Calculated properties

Compound	Space group	Case	Theory	Remark	Result
wurtzite GaN	-	F_i–Mn_Ga pair, charge 0, spin 3/2, about Cs symmetry, nucleus: Ga with 4 N at 1.94 to 1.98 Å, 3.22 Å from the atom with the most spin, mean of 2 alike	HSE06	-	⁶⁹Ga nuclear quadrupole coupling eQV_zz/h 8.40 MHz; quadrupole asymmetry parameter 0.28; net spin within the atom's Voronoi cell 0.007 electrons; spin-up minus spin-down s occupation in the atom's PAW sphere 0.003 electrons; integrated p spin density inside the atomic PAW sphere 0.005 electrons
La-V co-doped m-ZrO2 (P21/c), 9.38 cat% La and 9.38 cat% V	-	cell and ions relaxed to zero stress, single Zr26La3V3O64 SQS cell	HSE06	not checked against measurements	one third of the trace of the optical dielectric tensor 4.62
gas-phase oxidative addition Ir(EtCp)(CO) + SiH2Cl2 → Ir(SiH2Cl)(EtCp)Cl(CO)	-	-	PBE0-D3(BJ)//ωB97X-D3(BJ)	the same calculation in ωB97M-V missed its lab check on activation energies; a lower saddle may exist; strong spin-orbit coupling is left out	activation enthalpy ΔH‡ at 298 K for the triplet pathway from isolated reactants 3.8 kJ mol⁻¹
interstitial O near the Si(001)/HfO2 interface	-	0.9 Å into the amorphous HfO2 from interface 2, the lower (001) face of Si against HfO2, bonded to 1 Hf + 1 Si at charge 0, bonded to 1 Hf + 1 Si at charge -2	r²SCAN	one site in one model; shallow levels aren't counted; the defect moves or rebonds away from this site	stable charge q for EV ≤ EF ≤ EC of Si 0.00 e
amorphous Ga-Zn-O with Ga:Zn = 1:5	-	Zn atom (neighbours O at 1.95, 2.05, 2.12 and 2.42 Å; H at 1.74 Å; nearest metal Ga at 2.96 Å; 1.74 Å from the defect) at an O vacancy with one H 2.3 Å away (charge -1; as H on metal; the missing O was bonded to 2 Ga and 1 Zn; the metals nearest to the vacant site are Ga at 1.6 Å, Ga at 1.8 Å, Zn at 2.5 Å, Zn at 2.9 Å and Zn at 3.3 Å)	LAK ΔSCF on r²SCAN geometries	not checked against measurements; a learned potential made the glass; metals trap two of the electrons, and in HSE06 such forms are almost never as stable as charge +1; without the cell's charged background, about 0.2 eV higher per unit of positive charge	XPS chemical shift ΔEb of the Zn 2p level relative to its mean in the defect-free film 0.02 eV
cubic diamond (C)	-	V_C–V_C pair, charge -1, spin 1/2, about Cs symmetry, nucleus: C with 4 C at 1.54 to 1.55 Å, 2.46 Å from the atom with the most spin, mean of 4 alike	HSE06	may be spin-contaminated	¹³C hyperfine A-tensor eigenvalue closest to zero 23.8 MHz; ¹³C hyperfine principal value A2 (intermediate in magnitude) 24.2 MHz; largest-magnitude principal component of the carbon-13 HFC tensor 34.6 MHz; core-polarization contribution to the ¹³C isotropic hyperfine coupling constant -3.19 MHz
short-circuited Zr(0001)/Hf0.5Zr0.5O2(001)/Zr(0001) capacitor with a polar Pca2_1 film	-	8 cation planes thick, ordered alloy, hcp Zr strained to fit the film, abrupt single-domain model, polarization counted from cubic fluorite, polarized from bottom to top, with one O moved from the film's outermost layer into the electrode at the bottom interface, one per 79 Å², neutral cell	PBEsol with a finer k-mesh on r²SCAN+rVV10 geometries	the same calculation in r2SCAN+rVV10 missed its lab check; the electrode is strained by up to 6.6%; an electrode reconstructed	energy to transfer that O atom into the electrode -0.17 eV
aqueous Si(OH)3-Ge(GeH3)3 + F⁻ reaction (Si–Ge cleavage, SiGe cluster model)	-	associative pathway, 3 additional explicit waters, etchant concentration 1 mol/L	r²SCAN-D4/SMD//B3LYP-D4	this method missed its lab check; ωB97M-V's barriers for Ge and SiGe are far above those from measured etch rates	largest free energy barrier at 25 °C measured from the reactants or any preceding minimum 38.3 kJ mol⁻¹; log10 of the per-bond transition state theory rate in s⁻¹ at 25 °C in 1 M etchant 6.1
reconstructed clean β-Si3N4(0001)	-	one impact of a neutral 50 eV Ar atom, θi = 0°, aim point 0.1 Å off the centre of the largest gap between the top atoms, impact parameters 0.24 Å to N (1.7 Å below the top) and 1.54 Å to Si (1.9 Å below the top), T = 0 K, depth zero at the host's topmost atom and positive inward	r²SCAN molecular dynamics	one trajectory, not a mean	projectile–nearest-atom separation at 38.7 fs 2.24 Å; projectile–nearest-atom separation at 83.9 fs 2.32 Å; projectile–nearest-atom separation at 150.9 fs 2.49 Å; projectile–nearest-atom separation at 201.3 fs 2.63 Å; projectile–nearest-atom separation at 229.1 fs 3.35 Å
(101) face of α-cristobalite SiO2 carrying 2.4 OTMS and 2.4 OH per nm²	-	one impact of a neutral 25 eV Ar atom, incident along the normal, on a line that passes 1.79 Å from H 0.4 Å above the top and 1.19 Å from H 0.1 Å below the top, slab at 0 K, depths below the host's highest atom, negative above it	r²SCAN molecular dynamics	the total energy wasn't well conserved; one trajectory, not a mean	rise in potential energy 1.2 fs into the simulation -0.02 eV; rise in potential energy 7.1 fs into the simulation 0.08 eV; rise in potential energy 13 fs into the simulation 0.59 eV; rise in potential energy 19 fs into the simulation 1.86 eV; rise in potential energy 25.1 fs into the simulation 2.80 eV; rise in potential energy 31.5 fs into the simulation 2.67 eV
reaction Hf(NH3)CpCl3* → HfCpCl3* + NH3* on Hf/N-terminated HfN(100)	-	-	rev-vdW-DF2	this method puts whole depositions too far uphill; an adsorbate's ring lies on the surface, and has nearly left its metal	ΔE of reaction with adsorbates at infinite separation -0.07 eV
the gas-phase silylation Mo(N(CH3)2)4 + Si2H6 → Mo(N(CH3)2)3(SiH3) + SiH3N(CH3)2	-	-	ωB97X-D3(BJ)	a ground state's spin is unsure	Mo-Si distance (new bond, first product) 2.48 Å; MBO of the newly formed Mo–Si bond in product 1 0.99; charge on Mo in the first product from Hirshfeld population analysis 0.58 e
Al(Me-amd)(C2H5)2 adsorbed on Al/Cu-terminated θ-CuAl2(101)	-	Me-amd: N,N'-dimethylacetamidinate	rev-vdW-DF2	-	ΔZPE_ads 0.04 eV; total net Bader charge summed over the adsorbate atoms -0.24 e; ΔΦ_ads at an area of 1.88 nm² per adsorbate -0.51 eV; highest harmonic wavenumber of the adsorbate 3073 cm⁻¹
bare monoclinic ZrO2(001)	-	ordered monolayer of the carboxylic acid C19H38O2 (R-COOH → RCOO* + H*, R = octadecyl, H* on a surface anion), 2.48 molecules per nm², 2 per cell	rev-vdW-DF2	this kind of calculation missed its lab check; such changes were mostly too negative; the surface may rebuild to a lower form; includes a rearrangement of the surface	surface-dipole contribution to the work function change on coating (vacuum-level step, no band bending) -1.26 eV
perovskite-phase BaZrO3 with 1 yttrium and 1 niobium co-substituted for zirconium in every 8 formula units	-	stress-free P4/m structure, most stable ordering found, pseudocubic frame with a ≤ b ≤ c	PBEsol	the same calculation in r2SCAN+rVV10 missed its lab check	a-axis soft-mode frequency 60 cm⁻¹; frequency of the b-polarised soft phonon 60 cm⁻¹; polar soft-mode frequency ωSM along c 118 cm⁻¹; soft-mode fraction of the ionic dielectric constant along a 0.77; proportion of the ionic dielectric response along b arising from the soft phonon 0.77; fractional soft-mode contribution to ε_ion along c 0.41
4H-SiC	P63mc	C on Si's site next to Ga on Si's site, 4H polytype, charge 0, spin 1/2, on the hexagonal site of Si and the quasi-cubic site of Si, about Cs symmetry, nucleus: C with 1 C at 1.59 Å, 2 Si at 1.93 Å and 1 Ga at 2.20 Å, with the most spin	HSE06	-	¹³C isotropic hyperfine parameter a_iso 49.6 MHz; ¹³C anisotropic hyperfine parameter b (A∥ = a + 2b) 41.4 MHz; net spin within the atom's Voronoi cell 0.431 electrons; spin-up minus spin-down s occupation in the atom's PAW sphere 0.015 electrons; integrated p spin density inside the atomic PAW sphere 0.233 electrons